Simulation summary

Q: What does DFT-HSE06 give for NaLiIn2Se4 (I-4)?
A: The computed smallest direct gap is 2.493 eV.